Task: estimate the r2SCAN+rVV10 shifted to the HSE06 gap result for Li2YScTe4 (P2/m).
Answer: n(589 nm, E ⊥ ab) 3.12, refractive index nb at 589 nm 3.58 and refractive index n along [100] at λ = 589 nm 3.65

Task: estimate the r2SCAN+rVV10 shifted to the HSE06 gap result for monoclinic C₁₄H₁₀ClN₃Pt (C2/c).
Answer: RI at 589 nm (39° from the c axis) 1.66, refractive index nb at 589 nm 2.29 and 589 nm refractive index along an indicatrix axis inclined at 29° to a 2.69

Task: estimate the r2SCAN result for hexagonal Rh₃Sn (P6₃/mmc).
Answer: Rh 4d contribution to N(EF) in states per eV per Rh atom 0.86, Sn 5s contribution to N(EF) in states per eV per Sn atom 0.085 and Sn 5p contribution to N(EF) in states per eV per Sn atom 0.18

Q: What does r2SCAN give for tetragonal Sc₃ZrCu₂ (P4/mmm)?
A: The magnitude of the Cu quadrupole coupling constant is 2.93 MHz and the max. NQR freq. (Cu) is 1.47 MHz.

Task: estimate the r2SCAN result for orthorhombic BaPt₅Ge₃ (Cmcm).
Answer: electronic density of states at the Fermi level N(EF) 0.38 per eV per atom

Q: What does r2SCAN give for rhombohedral Sr₂LaZn₉ (R-3m)?
A: The electronic density of states at the Fermi level N(EF) is 0.47 per eV per atom.

Task: estimate the r2SCAN result for tetragonal SrIrSiN (P4/nmm).
Answer: electronic density of states at the Fermi level N(EF) 0.096 per eV per atom

Task: estimate the HSE06 result for TlCoIrCl6 (C2).
Answer: calculated minimum direct band gap 3.31 eV and calculated band gap with SOC 3.03 eV